Computed values

r2SCAN+rVV10 run on amorphous SiO₂ network, one HF molecule, at rest in the deepest energy well of a single cell, centered 2.58 Å from the closest atom of the undisturbed matrix, with a closest contact of 1.67 Å between H and O (remark: a learned potential made the glass) finished: total Bader charge of the molecule = -0.04 e, molecular bond distance d_mol = 0.950 Å, largest shift in position of a host atom = 0.08 Å, glass strain energy = 0.05 eV